Computed values

[r²SCAN with HSE06 band edges] trirutile-type Bi2MgO6, Cr(Mg) defect (remark: further charges may be stable): zero-phonon line for electron capture in charge state +3 = 0.58 eV, Franck–Condon relaxation energy on electron trapping by the +3 charge state = 0.45 eV, mean phonon energy Eph for capture of an electron by the +3 charge state = 69 meV, lower bound on the HR factor for electron capture at charge +3 = 6.5, configuration-coordinate crossing-point barrier for electron capture by the +3 charge state = 0.01 eV
[r²SCAN with HSE06 band edges] NaErO2 in C2/c, Er vacancy, site 4e at 0 0.31 0.25, in the growth that favours it most (remark: further charges may be stable): defect formation energy with EF halfway between the VBM and CBM = 0.49 eV
[r²SCAN+rVV10 with HSE06 band edges] beta-GeS2, P(S) defect, site 4e at 0.07 0.17 0.6, in the growth that favours it most: formation energy at the VBM for charge state +2 = 0.39 eV, formation energy at the VBM for charge state +1 = -0.03 eV, formation energy at the VBM for charge state 0 = 1.30 eV, formation energy at the VBM for charge state -1 = 3.24 eV
[r2SCAN] Cu2Cd0.5Mn0.5SiS4 in #31, disordered solid solution: average volume per atom = 18.8 A^3/atom
[r2SCAN] Sr2Nb5O9 in P4/mmm, (100) surface, ending in Nb4O5 over Sr2NbO4 and, on the other side, ending in Sr2NbO4 over Nb4O5: average surface energy of the two slab faces = 1.33 J m-2, average tensile surface stress (τ11 + τ22)/2 = 2.2 N/m
[r2SCAN] fergusonite TbNbO4(11-1) slab, O-terminated, with Tb beneath (remark: 4f levels left out): isotropic part of the surface stress tensor (positive for tension) = 0.9 N/m
[r2SCAN] BaN2 in #15: minimum N–N interatomic distance = 1.23 Å, nearest-neighbour bond length d(Ba–N) = 2.66 Å
[r²SCAN+rVV10] TlGdTe2(10-17) slab in #166, terminated by half a layer of Tl, with Te beneath: calculated surface band gap = 0.84 eV
[r²SCAN+rVV10] KU2Se6(011) slab in #71, terminated by half a layer of K, with Se beneath: electron work function = 5.03 eV
[r²SCAN with HSE06 band edges] GaAs, K(Ga) defect (remark: further charges may be stable): number of unpaired spins in charge state 0 = 0.00, number of unpaired spins in charge state -1 = 1, number of unpaired spins in charge state -2 = 0.00
[HSE06] InAs, Cu(i) defect: (+/0) thermodynamic transition level above the valence band edge = 0.43 eV, (+/0) thermodynamic transition level below the conduction band edge = 0.00 eV
[r2SCAN] cubic perovskite CsHgF3(100) slab, HgF2-terminated, with CsF beneath, from the bulk band edges: ionization potential = 6.13 eV
[r2SCAN] Ca2MnPt3(01-12) slab in #166, terminated by half a layer of Ca, with MnPt beneath: electron work function = 3.18 eV
[HSE06] α-quartz SiO2 in P3221, vacancy of O next to a vacancy of O: binding energy Eb (v(O)[0] + v(O)[0] -> (v(O)–v(O))[0], isolated defects minus complex) = 0.18 eV, binding energy Eb (v(O)[-] + v(O)[0] -> (v(O)–v(O))[-], isolated defects minus complex) = 0.60 eV
[r2SCAN] ziesite (Cu2V2O7), (001) facet, Cu-terminated, with O beneath: lowest empty surface level below the bottom of the conduction band = 0.36 eV, isotropic part of the surface stress tensor (positive for tension) = -1.2 N/m
[r²SCAN+rVV10 with HSE06 band edges] Mg2HgTe3 in #9, Mg(Hg) defect, in the growth that favours it most: formation energy at the VBM for charge state 0 = -0.03 eV
[r²SCAN with HSE06 band edges] CaGeO3 in #2, N(O) defect, site 2i at 0.2 0.98 0.38 (remark: further charges may be stable): number of unpaired spins in charge state 0 = 1, number of unpaired spins in charge state -1 = 0.00
[r²SCAN with HSE06 band edges] BaP10 in #36, C(P) defect, site 4a at 0 0.45 0.94, in the growth that favours it most: formation energy at the VBM for charge state +1 = 1.96 eV, formation energy at the VBM for charge state 0 = 2.15 eV, formation energy at the VBM for charge state -1 = 2.83 eV
[r²SCAN with HSE06 band edges] Cd3ZnS4 in #215, S(Cd) defect (remark: further charges may be stable): (2+/+) thermodynamic transition level above the valence band edge = 0.16 eV, (2+/+) thermodynamic transition level below the conduction band edge = 2.17 eV, (+/0) thermodynamic transition level above the valence band edge = 0.79 eV, (+/0) thermodynamic transition level below the conduction band edge = 1.54 eV, (0/2-) thermodynamic transition level above the valence band edge = 1.84 eV, (0/2-) thermodynamic transition level below the conduction band edge = 0.50 eV
[r²SCAN+U] Rb2VO(P2O7) in P212121, (001) surface, ending in O over O and O: surface energy per unit area = 0.33 J m-2
[r²SCAN with HSE06 band edges] AgPO3 in #14, F(O) defect, site 4e at 0.38 0.73 0.06: (+/-) thermodynamic transition level above the valence band edge = 2.83 eV, (+/-) thermodynamic transition level below the conduction band edge = 0.99 eV
[r2SCAN] Gd2Zn6Ge3(11-21) slab in #189, terminated by half a layer of Zn, with Ge beneath: electron work function = 4.53 eV
[DD-RSH-CAM] zinc-blende MgSe, Se(i) defect: (2+/+) thermodynamic transition level above the valence band edge = 0.96 eV, (2+/+) thermodynamic transition level below the conduction band edge = 3.66 eV, (+/0) thermodynamic transition level above the valence band edge = 1.10 eV, (+/0) thermodynamic transition level below the conduction band edge = 3.53 eV, (0/2-) thermodynamic transition level above the valence band edge = 4.09 eV, (0/2-) thermodynamic transition level below the conduction band edge = 0.53 eV
[r2SCAN] Zr5Ga3(10-11) slab in #193, terminated by half a layer of Zr, with Ga, Zr, ZrGa, Zr, Ga and 2 Zr beneath: surface relaxation Δz of the outer Zr atoms (relative to the slab center, outward positive) = -0.45 Å